Na2PdC2 in P-3m1 / the study of doping limits (r²SCAN+rVV10, against HSE06's band edges) / p-type doping limit above the valence-band top 1.45 eV / n-type doping limit below the conduction-band bottom -1.80 eV
fluorite-type CoSi2 in Fm-3m / r²SCAN / density 5.09 g/cm³ / cohesive energy 5.09 eV/atom / states at Fermi level 0.318 per eV per atom [measured: density 4.954 g/cm³ (cubic), cohesive energy 341.1 kcal/mol, or 4.931 eV per atom (latent heat of sublimation)]
KSrCaYTe4 in Imma / r²SCAN+rVV10 / volume 35 Å³ per atom
Ca2AlNbO6 in R-3 / r²SCAN / volume 11 Å³ per atom
V2Mo2O7 in P-1 / r²SCAN / bulk modulus 208 GPa
Ra7H12Cl2 in P-6 / HSE06 / computed band gap 4.4 eV
FeCoP in Pnma, elements: metals / r²SCAN / energy of the cheapest swap of two unlike atoms 0.38 eV
AgAu2Al6 in P-3m1 / r²SCAN / bulk modulus 109 GPa